Simulation summary

Si(100)-(2×1):Br with one Br per dimer Si atom, one impact of a neutral 75 eV Ar atom, incident along the normal, aimed at a point 0.1 Å from the highest Si atom, on a line that passes 0.77 Å from Br 2.1 Å above the top and 0.10 Å from Si at the top, slab at 0 K by r2SCAN molecular dynamics (remark: one trajectory, not a mean) → maximum depth d_max of Ar below the topmost host atom (negative above it) -0.51 Å, projectile–Br distance of closest approach 1.35 Å, projectile–Si distance of closest approach 2.00 Å